Calculated properties

r²SCAN+rVV10 predicts that 24R-silicon carbide has a shear elastic modulus of 203 GPa and a Young's modulus of 470 GPa. Experiment gives SiC (phase not stated) a shear modulus of 170 GPa (polycrystal, 298 K). Experiment gives SiC (phase not stated, 4-layer polytype) a Young's modulus of 428 GPa (ceramic, 298 K, densified with 1.65 wt% Al at 2200 C, mixed 4H/6H/15R polytypes).
r²SCAN+rVV10 gives NiAs-type NiTe in P63/mmc a shear elastic modulus of 36 GPa and a Young's modulus of 98 GPa.